According to r2SCAN meta-GGA, Mg5Ag2Sb4 in I-42m, no. 121 has a ρ of 4.64 g/cm3, a decomposition energy ΔEd (compound minus competing phases) of 26 meV per atom and an E_coh of 2.59 eV atom⁻¹.
According to phonons alone in r2SCAN, at 300 K, Mg8CuAg2In3 in P4/mmm, no. 123 (spin-orbit: if heavy) has a phonon contribution to the electrical resistivity at 300 K at the r2SCAN level, with any spin-orbit coupling (SOC) correction included of 7.93 μΩ-cm and a r2SCAN electron mean free path at 300 K, including any spin-orbit correction of 14.5 nm.